Calculated properties

trigonal SSe<sub>3</sub>W<sub>2</sub> [P-3m1, #164] by LDA → near-Fermi-level density of states (DOS, window half-width ≈ 0.4 eV) 0.421 states/eV per atom
monoclinic HfN<sub>6</sub>Y<sub>4</sub>Zr [C2/m, #12] by GGA-PBEsol → near-Fermi-level density of states (DOS, window half-width ≈ 0.4 eV) 0.187 states/eV per atom, isotropic shear modulus μ (Hill approximation) 149.9 GPa, Hill-averaged Young's modulus 361.1 GPa, highest Γ-point phonon frequency of the simulation cell 568.8 cm⁻¹, mixing energy relative to Y<sub>2</sub>HfN<sub>3</sub> and Y<sub>2</sub>ZrN<sub>3</sub> in the Immm structure -0.526 meV per atom, VRH Poisson's ratio 0.205
cubic Al<sub>3</sub>Co<sub>2</sub>Si [Pn-3m, #224] by GAM → near-Fermi-level density of states (DOS, window half-width ≈ 0.4 eV) 0.641 states/eV per atom, isotropic shear modulus μ (Hill approximation) 46.50 GPa, Hill-averaged Young's modulus 125.8 GPa, highest Γ-point phonon frequency of the simulation cell 403.9 cm⁻¹, mixing energy relative to CoSi<sub>2</sub> and CoAl<sub>2</sub> in the Fm-3m structure 30.69 meV per atom, VRH Poisson's ratio 0.352
monoclinic Ag<sub>4</sub>Bi<sub>3</sub>InSb<sub>4</sub> [Pm, #6], lattice fixed to that of Ag<sub>4</sub>InSn<sub>3</sub>Sb<sub>4</sub> by HSE → near-Fermi-level density of states (DOS, window half-width ≈ 0.4 eV) 0.359 states/eV per atom